DFT results

formula & symmetry & system & theory & conduction band minimum below the vacuum level [eV] \\
\hline
SrZn2As2 & P-3m1 & (10-12) surface, ending in As over Zn, from the bulk band edges & r2SCAN & 3.56 \\
SrB2S4 & R-3 & (01-15) surface, ending in half a plane of S over 2 S and B, from the bulk band edges & r2SCAN & 3.41 \\
marcasite-type iron diselenide & Pnnm, orthorhombic & (100)-oriented surface, top layer Se, then Fe, from the bulk band edges & r2SCAN & 4.68 \\
Sr3Cu3(PO4)4 & C2/c, monoclinic & (100)-oriented surface, top layer Cu, then O, from the bulk band edges & HSE06 & 3.92 \\
Sr3Fe2WO9 & C2/m, monoclinic & (110)-oriented surface, top layer half a plane of Fe, then O (out of SrO3), half a plane of Fe, SrO2 (out of SrO3), half a plane of Fe and SrO, from the bulk band edges & HSE06 & 2.14 \\
LaCu7O12 & Im-3, cubic & (110)-oriented surface, top layer 2 O, then Cu4O2, from the bulk band edges & HSE06 & 5.74 \\
K2PdAs2 & Cmcm & (100) surface, ending in As over K2Pd, from the bulk band edges & r2SCAN+rVV10 & 2.34 \\
Ga2Al4O9 & P-3c1 & (0001) surface, ending in Al over 3 O and Al, from the bulk band edges & HSE06 & 0.90 \\
mawsonite (Cu6Fe2SnS8) & - & (111)-oriented surface, top layer Cu4FeS4, then Cu2FeSnS4, from the bulk band edges & HSE06 & 4.92 \\
Cs3HgBr5 & Pnma, orthorhombic & (001)-oriented surface, top layer Br, then Cs, from the bulk band edges & HSE06 & 3.01 \\
Ca3Cu2Zn2As4 & P-3m1, trigonal & (10-11)-oriented surface, top layer Ca (out of CaAs), then Cu, As (out of CaAs) and As, from the bulk band edges & r2SCAN & 2.15 \\
CaTi2O5 & Pbam, orthorhombic & (111)-oriented surface, top layer Ca, then 2 O, from the bulk band edges & r2SCAN & 3.48 \\